## rhombohedral Al$_3$In$_2$P$_5$ (#160), (0001) in-plane biaxial strain of -1%
DFT-PBEsol results
lattice constant a: 3.941 angstrom
unit cell dimension c: 49.14 angstrom
ρ: 3.507 g/cm3
average nearest-neighbour interatomic distance: 2.402 angstrom
shortest P–X distance (X in the first shell): 2.352 angstrom
longest center-to-vertex distance in the P coordination polyhedron: 2.542 angstrom

## Sr2TiRuO6 (I4/mmm)
mBEEF results
D(E) averaged from about 0.4 eV below to about 0.4 eV above E$_F$: 0.225 states/eV per atom
spin polarisation near the Fermi level: -95.85 %
maximum site-projected spin moment: 1.426 μB

## tetragonal Ga$_6$Ni$_2$Co$_3$Rh (#139), with the lattice vectors of RhCo$_3$Ni$_2$Al$_6$
mBEEF results
calculated band gap E$_g$: 0.00 eV

## Nb4Cu3 (P6/mmm)
DFT-HSE06 results
D(E) averaged from about 0.2 eV below to about 0.2 eV above E$_F$: 0.667 states/eV per atom
modulus of rigidity (Hill average): 61.79 GPa
Hill Young's modulus E$_H$: 165.8 GPa
elastic constant C$_{11}$: 252.1 GPa
elastic constant C$_{12}$: 172.8 GPa
elastic constant C$_{13}$: 93.42 GPa

## tetragonal CuFr$_2$Cl$_5$ (#123), +1.5% biaxial strain parallel to (001), zero out-of-plane strain
DFT-r2SCAN results
remark: doubtful: the k-mesh, or the interpolation on it, may be too coarse
magnetic moment per atom: 0.16 μB per atom

## Mg2GdAg (I4/mmm)
PBEsol+U results
D(E) averaged from about 0.4 eV below to about 0.4 eV above E$_F$: 0.484 states/eV per atom
maximum site-projected spin moment: 7.332 μB

## rhombohedral PbHfZn$_2$O$_6$ (#146)
DFT (LDA) results
calculated band gap E$_g$: 1.11 eV

## rhombohedral Cd$_2$SiGeO$_6$ (#148), R$\bar{3}$ ordering, 100% unlike pairs
DFT-HSE06 results
cell volume per atom: 10.9 Å^3/atom